1. W (110), bare, reaction TaCl5 → TaCl4* + Cl* at a full inhibitor layer of (dimethylamino)trimethylsilane (bound by SiMe3(NMe2) → SiC5H14N* + ½ H2; 2.0 per nm²), lateral cell area: 1.48 nm²: optB88-vdW//r2SCAN+rVV10 (remark: not checked against measurements; the inhibitors move aside, over an unknown barrier) reaction energy before product desorption, relative to the separated reactants -3.00 eV
2. Ni2Al3 in No. 164, (11-21)-oriented surface, outer planes as cut: Al/Ni/Al/Ni at depths of 0.0/0.4/0.7/0.9 Å, axes: 4.0 × 4.0 × 4.9 Å: r2SCAN+rVV10//rev-vdW-DF2 (remark: not checked against measurements) work function 4.6 eV
3. zinc-blende GaAs in F-43m, Si on Ga's site, charge +1, no free-carrier scattering, 1e20 defects/cm³: PBEsol (partly with r2SCAN force constants) + T-matrix and Boltzmann transport (remark: the same calculation in r2SCAN missed its lab check on dopants that give free carriers; the defect's scattering is probably a little low) κL (300 K, defect IFC perturbation only) 32.9 W/m-K
4. O2 as a molecular interstitial in an amorphous oxide with cation composition In:Zn = 1:2, at a site beside a void where it rests at charge 0 as a triplet O2 molecule, with O bonded to In at 2.52 Å, In at 2.55 Å, and O bonded to Zn at 2.49 Å: HSE06 (relaxed in HSE06) (remark: a learned potential made the glass; not checked against measurements, and a related check on crystals missed; one site in one model) trap depth Ec − Et (0/1−) 0.76 eV
5. amorphous SiO2 with 4.1 OH/nm², reaction OH* + phenol → OPh* + H2O, 1.45 nm² periodic slab, gas held at 10 Pa: transition-state theory on optB88-vdW//r2SCAN+rVV10 (remark: r2SCAN+rVV10 missed its lab check on sticking probabilities; one patch of a glass that a learned potential made; the adsorbed and transition states count from slightly different forms of the surface; the slab has a lower form) log₁₀ of the net reaction rate per surface site (s⁻¹) at 150 °C, side reactions ignored -3.7, log₁₀ of the net reaction rate per surface site (s⁻¹) at 250 °C, side reactions ignored -2.5, log₁₀ of the net reaction rate per surface site (s⁻¹) at 350 °C, side reactions ignored -2.2, log₁₀ of the net reaction rate per surface site (s⁻¹) at 450 °C, side reactions ignored -1.9
6. Al(iPr-amd) adsorbed on Al/Ni-terminated NiAl(110), iPr-amd: N,N'-diisopropylacetamidinate: rev-vdW-DF2 q_Bader(ads) 0.96 e, work function change upon adsorption at one adsorbate per 1.64 nm² -1.09 eV, highest adsorbate normal-mode frequency (harmonic approximation) 3093 1/cm
7. clean Si(001)-(2×1), reaction AsH2C(CH3)3(g) → AsHC(CH3)3* + H* (dissociative adsorption; AsHC(CH3)3 goes to the Si atom and H to the Ge atom) at neighbouring atoms of two dimers in one row (bare Si and bare Ge), 2.36 nm² slab cell: r2SCAN+rVV10 (remark: a state with two lone dangling bonds may have a lower, spin-polarized form) bond distance of the new As-Si bond in the product state 2.38 Å, bond distance of the new H-Ge bond in the product state 1.53 Å
8. amorphous indium gallium zinc oxide with an atomic ratio of In:Ga:Zn = 1:2:1, Zn atom (bonded to 4 O at 1.93 to 2.01 Å), sample 1, generated by quenching, no defect introduced: r²SCAN (remark: such values missed their lab check; a learned potential made the glass) QCC C_Q for Zn-67 -15.0 MHz, EFG asymmetry parameter η 0.40